compound & space group & theory & remark & energy of mixing from HfZr4Zn5 and HfTi4Zn5 in the P4/mmm structure [meV/atom] \\
\hline
Hf$_{2}$ZrTi$_{7}$Zn$_{10}$ & I4mm & DFT-HSE06 & doubtful: it includes the strain energy of another functional's geometry & 4.926 \\